DFT results

Compound  Space group  System  Theory  Remark  Result
Cu vacancy on the Al/Cu-terminated (001) surface of C2/m CuAl  -  ideal cut, lowest-energy termination, cell with β = 125°  r²SCAN + transition-state theory with r²SCAN vibrations  this method missed its lab check on pure metals' adatoms  log10 D_defect (cm²/s) at 300 °C, ∥ [01̄0] -8.8; log10 of the mass-transfer surface diffusivity δs·Ds in cm^3/s along [01̄0] at 100 °C, stoichiometric composition -22.5; log10 of the mass-transfer surface diffusivity δs·Ds in cm^3/s along [01̄0] at 300 °C, stoichiometric composition -18.2; log10 of the mass-transfer surface diffusivity δs·Ds in cm^3/s along [01̄0] at 400 °C, stoichiometric composition -17.0
the Mo vacancy on Al/Mo-terminated A15 Mo3Al(100)  -  ideal cut, lowest-energy termination  RPBE + transition-state theory with r²SCAN vibrations  the same calculation in r2SCAN missed its lab check on pure metals' adatoms; a lower path may exist; this ideal face wouldn't be stable in equilibrium  log₁₀ defect diffusivity (cm²/s) at 300 °C along the faster of two perpendicular in-plane axes -13.4; log10 of the surface mass-transport diffusivity δD (cm³/s) at 100 °C along the faster of two perpendicular surface axes of the stoichiometric crystal -40.6; log10 of the surface mass-transport diffusivity δD (cm³/s) at 300 °C along the faster of two perpendicular surface axes of the stoichiometric crystal -29.5; log10 of the surface mass-transport diffusivity δD (cm³/s) at 400 °C along the faster of two perpendicular surface axes of the stoichiometric crystal -26.4
Si adatom on CsCl-structured RuSi(110) with mixed Ru–Si termination  -  ideal cut  PBEsol + transition-state theory with r²SCAN vibrations  the same calculation in r2SCAN missed its lab check on pure metals' adatoms  log10 D_defect (cm²/s) at 300 °C, ∥ [001] -7.2; log10 of the mass-transfer surface diffusivity δs·Ds in cm^3/s along [001] at 100 °C, stoichiometric composition -21.9; log10 of the mass-transfer surface diffusivity δs·Ds in cm^3/s along [001] at 300 °C, stoichiometric composition -18.0; log10 of the mass-transfer surface diffusivity δs·Ds in cm^3/s along [001] at 400 °C, stoichiometric composition -17.0
Cu adatom on Al-terminated θ-CuAl2(110)  -  top atoms shifted to the lowest form found in the cut's own cell  PBEsol + transition-state theory with r²SCAN vibrations  the same calculation in r2SCAN missed its lab check on pure metals' adatoms  log10 D_defect (cm²/s) at 300 °C, ⊥ [11̄1] -8.1; log10 [δ_sD_s (cm³/s)] across [11̄1], 100 °C, stoichiometric compound -26.9; log10 [δ_sD_s (cm³/s)] across [11̄1], 300 °C, stoichiometric compound -21.2; log10 [δ_sD_s (cm³/s)] across [11̄1], 400 °C, stoichiometric compound -19.6
trigonal Al₃Ni₂  P3̄m1, #164  Niᵢ  PBEsol + transition-state theory with r²SCAN vibrations  the same calculation in r2SCAN missed its lab check on diffusion in compounds; a lower path may exist  log10 of the defect diffusion coefficient along the c axis in cm²/s at 300 °C -41.8
the Si adatom on Pd/Si-terminated Fe2P-type Pd2Si(11-21)  -  top atoms shifted to the lowest form found in the cut's own cell  RPBE + transition-state theory with r²SCAN vibrations  the same calculation in r2SCAN missed its lab check on pure metals' adatoms; the vibrations may not be converged with the k-points; the crystal distorts easily, so it may depend on the cell; may be far off, as the crystal is nearly unstable; the path runs obliquely to this direction  log10 D_defect (cm²/s) at 300 °C, ⊥ [112̄] -7.0; log10 [δ_sD_s (cm³/s)] across [112̄], 100 °C, stoichiometric compound -29.1; log10 [δ_sD_s (cm³/s)] across [112̄], 300 °C, stoichiometric compound -22.5; log10 [δ_sD_s (cm³/s)] across [112̄], 400 °C, stoichiometric compound -20.8
orthorhombic Al₃Ni  Pnma, #62  Niᵢ  r²SCAN + transition-state theory with r²SCAN vibrations  this method missed its lab check on diffusion in compounds  log10 Dd ∥ a (defect diffusivity in cm²/s, T = 300 °C) -13.6
orthorhombic YSi (yttrium monosilicide)  Cmcm, #63  Yᵢ  r²SCAN + transition-state theory with r²SCAN vibrations  this method missed its lab check on diffusion in compounds  log10 of the defect diffusion coefficient along the c axis in cm²/s at 300 °C -12.2
the Si adatom on Si-terminated MnP-type RhSi(001)  -  ideal cut, lowest-energy termination  RPBE + transition-state theory with r²SCAN vibrations  the same calculation in r2SCAN missed its lab check on pure metals' adatoms; its lowest form is Si vacancy plus 2 × Si adatom; a lower form of the defect may exist; this ideal face wouldn't be stable in equilibrium  log10 D_defect (cm²/s) at 300 °C, ∥ [010] -8.8
V_Al on the Al/Ru-terminated (112) surface of Os₂Al₃-type Ru₂Al₃  -  ideal cut, lowest-energy termination  r²SCAN + transition-state theory with r²SCAN vibrations  this method missed its lab check on pure metals' adatoms; this ideal face wouldn't be stable in equilibrium; uses lower magnetic states in which it wasn't relaxed  log10 D_defect (cm²/s) at 300 °C, ∥ [1̄10] -11.2; log10 of the mass-transfer surface diffusivity δs·Ds in cm^3/s along [1̄10] at 100 °C, stoichiometric composition -39.0; log10 of the mass-transfer surface diffusivity δs·Ds in cm^3/s along [1̄10] at 300 °C, stoichiometric composition -28.9; log10 of the mass-transfer surface diffusivity δs·Ds in cm^3/s along [1̄10] at 400 °C, stoichiometric composition -26.1
Ni adatom on Ni-terminated δ-Ni2Si(100)  -  ideal cut, lowest-energy termination  r²SCAN + transition-state theory with r²SCAN vibrations  this method missed its lab check on pure metals' adatoms  log10 D_defect (cm²/s) at 300 °C, ∥ [010] -11.5; log10 of the mass-transfer surface diffusivity δs·Ds in cm^3/s along [010] at 100 °C, stoichiometric composition -29.8; log10 of the mass-transfer surface diffusivity δs·Ds in cm^3/s along [010] at 300 °C, stoichiometric composition -22.8; log10 of the mass-transfer surface diffusivity δs·Ds in cm^3/s along [010] at 400 °C, stoichiometric composition -20.9
atomic Si(ads) on the Si-terminated (101) plane of MnP-type NiSi  -  top atoms shifted to the lowest form found in the cut's own cell  PBEsol + transition-state theory with r²SCAN vibrations  the same calculation in r2SCAN missed its lab check on pure metals' adatoms; a lower path may exist; this form of the face wouldn't be stable in equilibrium  log10 D_defect (cm²/s) at 300 °C, ⊥ [010] -9.9
single silicon adatom on the silicon/titanium-terminated (010) face of FeB-structured TiSi  -  ideal cut  RPBE + transition-state theory with r²SCAN vibrations  the same calculation in r2SCAN missed its lab check on pure metals' adatoms; this ideal face wouldn't be stable in equilibrium  log10 D_defect (cm²/s) at 300 °C, ⊥ [001] -6.4
the Si adatom on Si/Zr-terminated CrB-type ZrSi(001)  -  ideal cut  RPBE + transition-state theory with r²SCAN vibrations  the same calculation in r2SCAN missed its lab check on pure metals' adatoms; this ideal face wouldn't be stable in equilibrium  log10 D_defect (cm²/s) at 300 °C, ⊥ [100] -18.1
PdSi  Pnma  Si vacancy  PBEsol + transition-state theory with r²SCAN vibrations  the same calculation in r2SCAN missed its lab check on diffusion in compounds  log10 of the defect diffusion coefficient along the c axis in cm²/s at 300 °C -12.1
orthorhombic AlHf  Cmcm, #63  Hfᵢ  r²SCAN + transition-state theory with r²SCAN vibrations  this method missed its lab check on diffusion in compounds; its lowest form is Hf on Al's site plus Al interstitial  log10 Dd ∥ a (defect diffusivity in cm²/s, T = 300 °C) -15.9
cubic RhAl (rhodium aluminide)  Pm3̄m, #221  V_RhV_Al  r²SCAN + transition-state theory with r²SCAN vibrations  this method missed its lab check on diffusion in compounds  base-10 logarithm of the defect diffusivity in cm²/s at 300 °C -20.1
Al2Ti  Cmmm  interstitial Al, with the a axis shorter than b  RPBE + transition-state theory with r²SCAN vibrations  the same calculation in r2SCAN missed its lab check on diffusion in compounds  log₁₀ of the defect's own diffusivity parallel to b (cm²/s, not multiplied by defect concentration) at 300 °C -15.7
cubic NiAl (nickel monoaluminide)  Pm3̄m, #221  Niᵢ  RPBE + transition-state theory with r²SCAN vibrations  the same calculation in r2SCAN missed its lab check on diffusion in compounds  base-10 logarithm of the defect diffusivity in cm²/s at 300 °C -4.5
single aluminum adatom on the aluminum/zirconium-terminated (001) face of CrB-structured ZrAl  -  ideal cut  PBEsol + transition-state theory with r²SCAN vibrations  the same calculation in r2SCAN missed its lab check on pure metals' adatoms; no saddle was resolved above the path's highest minimum; the saddle point is unconfirmed; uses lower magnetic states in which it wasn't relaxed; this ideal face wouldn't be stable in equilibrium  log10 D_defect (cm²/s) at 300 °C, ⊥ [100] -16.3
La adatom on LaSi₂(101) (ThSi₂-type, Si-terminated)  -  ideal cut  r²SCAN + transition-state theory with r²SCAN vibrations  this method missed its lab check on pure metals' adatoms; its lowest form is Si vacancy plus Si adatom plus La adatom; a lower path may exist; a lower form of the defect may exist; another, rearranged cut of this plane is lower; this ideal face wouldn't be stable in equilibrium  log10 D_defect (cm²/s) at 300 °C, ⊥ [010] -23.0
NiSi2  Fm-3m  interstitial Ni  PBEsol + transition-state theory with r²SCAN vibrations  the same calculation in r2SCAN missed its lab check on diffusion in compounds; an unusually small prefactor, for which the harmonic approximation is untested  base-10 logarithm of the defect diffusivity in cm²/s at 300 °C -16.5
cubic Ni₃Si (trinickel silicide)  Pm3̄m, #221  Siᵢ  RPBE + transition-state theory with r²SCAN vibrations  the same calculation in r2SCAN missed its lab check on diffusion in compounds; its lowest form is Si on Ni's site plus Ni interstitial; uses lower magnetic states in which it wasn't relaxed  base-10 logarithm of the defect diffusivity in cm²/s at 300 °C -6.0
orthorhombic LuSi (lutetium monosilicide)  Cmcm, #63  lutetium-on-silicon-site plus silicon monovacancy pair  r²SCAN + transition-state theory with r²SCAN vibrations  this method missed its lab check on diffusion in compounds; a lower path may exist  log₁₀ of the defect's own diffusivity parallel to b (cm²/s, not multiplied by defect concentration) at 300 °C -35.9
orthorhombic HfSi (hafnium monosilicide)  Pnma, #62  Va_Si  PBEsol + transition-state theory with r²SCAN vibrations  the same calculation in r2SCAN missed its lab check on diffusion in compounds  log₁₀ of the defect's own diffusivity parallel to b (cm²/s, not multiplied by defect concentration) at 300 °C -10.1
orthorhombic Rh₂Si  Pnma, #62  Rhᵢ  PBEsol + transition-state theory with r²SCAN vibrations  the same calculation in r2SCAN missed its lab check on diffusion in compounds  log10 of the defect diffusion coefficient along the c axis in cm²/s at 300 °C -6.2
Al3Nb  I4/mmm  Nb on Al's site paired with one Al vacancy, D022 structure  r²SCAN + transition-state theory with r²SCAN vibrations  this method missed its lab check on diffusion in compounds; uses lower magnetic states in which it wasn't relaxed  log10 of the defect diffusion coefficient along the c axis in cm²/s at 300 °C -16.9
tetragonal Hf₂Si (dihafnium silicide)  I4/mcm, #140  Hfᵢ  RPBE + transition-state theory with r²SCAN vibrations  the same calculation in r2SCAN missed its lab check on diffusion in compounds; a lower path may exist  log10 D_defect (cm²/s) at 300 °C, in-plane (⊥ c) -5.5
orthorhombic HfSi₂ (hafnium disilicide)  Cmcm, #63  Va_Hf  RPBE + transition-state theory with r²SCAN vibrations  the same calculation in r2SCAN missed its lab check on diffusion in compounds; a lower path may exist  log₁₀ of the defect's own diffusivity parallel to b (cm²/s, not multiplied by defect concentration) at 300 °C -49.2
Ti5Si3  P63/mcm  Ti vacancy  PBEsol + transition-state theory with r²SCAN vibrations  the same calculation in r2SCAN missed its lab check on diffusion in compounds  log10 of the defect diffusion coefficient along the c axis in cm²/s at 300 °C -15.4
cubic Al₃Zr (zirconium trialuminide)  Pm3̄m, #221  Va_Zr  RPBE + transition-state theory with r²SCAN vibrations  the same calculation in r2SCAN missed its lab check on diffusion in compounds  base-10 logarithm of the defect diffusivity in cm²/s at 300 °C -27.3
single Al adatom on the mixed Al–Au-terminated P21/m AuAl(101̄) surface  -  ideal cut, lowest-energy termination, cell with β = 92°  r²SCAN + transition-state theory with r²SCAN vibrations  this method missed its lab check on pure metals' adatoms; a lower path may exist; may depend on the cell's size; this ideal face wouldn't be stable in equilibrium  log10 D_defect (cm²/s) at 300 °C, ⊥ [010] -11.0